Simulation summary

Ba2CuZnAl2 [P-6m2] was studied in PBEsol, where its lowest optical phonon at the zone centre (negative if imaginary) equals 50.29 cm⁻¹, its resistivity from phonons at 300 K (in the basal plane) equals 52.08 μΩ cm, its electron-phonon coupling constant λ equals 0.915 and its electrons' mean free path at 300 K equals 2.467 nm. In₂S [Cmcm] was studied in HSE12s, where its volume equals 25 Å³/atom. Within r²SCAN, H₂CdO₂ [Cm] is found to have a static dielectric constant of 7. Within r2SCAN+SOC, wurtzite CdO (remark: doubtful: the gap is so narrow that the bands may be crossed or inverted) is found to have a calculated smallest direct gap of 0.133 eV. In experiments on CdO (rocksalt, Fm-3m), the smallest direct gap is 2.3 eV (optical band gap). ordered Mg₀.₅Zn₀.₅S₀.₂₅Te₀.₂₅Se₀.₅ [Pmm2] was studied in PBEsol (remark: doubtful), where its static dielectric constant equals 9. NiCoMg₄O₆ [C2/m] was studied in HSE03, where its calculated band gap equals 4.0 eV. Within r²SCAN, Ga₄Cu₂Fe [I4/mmm] (-3% biaxial strain in the (100) plane, other dimensions held) is found to have a lowest optical phonon at the zone centre (negative if imaginary) of 71.11 cm⁻¹. Within PBEsol, Pt₂W [I4/mmm] is found to have a Drude plasma energy (mean over directions) of 2.435 eV, a Drude plasma energy (in the basal plane) of 2.640 eV, a Drude plasma energy (along c) of 1.962 eV, a resistivity times mean free path, ρλ (mean over directions) of 31.94 10⁻¹⁶ Ω m², a resistivity times mean free path, ρλ (in the basal plane) of 28.91 10⁻¹⁶ Ω m² and a resistivity times mean free path, ρλ (along c) of 40.41 10⁻¹⁶ Ω m².